Simulation summary

A Cl–Si defect pair (Cl_C–Si_C) in 4H-silicon carbide in No. 186 (4H polytype, charge +2, spin 1/2, on the hexagonal site of C and the quasi-cubic site of C, about Cs symmetry, nucleus: C with 4 Si at 1.87 to 1.89 Å, 4.38 Å from the atom with the most spin) was studied in PBEsol on HSE06 geometries, where its isotropic ¹³C hyperfine coupling a equals 21.8 MHz, its axial ¹³C hyperfine coupling b (A∥ = a + 2b) equals 1.44 MHz and its net spin on the atom (in its Voronoi cell) equals 0.015 electrons.

Within r²SCAN on HSE06 geometries, a substitutional Ti impurity (Ti_C) in cubic diamond (carbon) (charge +1, spin 1/2, about C1 symmetry, nucleus: C with 4 C at 1.52 to 1.55 Å, 3.86 Å from the atom with the most spin, the lower in isotropic coupling's size of 2 such) (remark: in a test radical the isotropic part was over 25% off the all-electron value) is found to have an isotropic ¹³C hyperfine coupling a of 11.6 MHz and an axial ¹³C hyperfine coupling b (A∥ = a + 2b) of 3.42 MHz.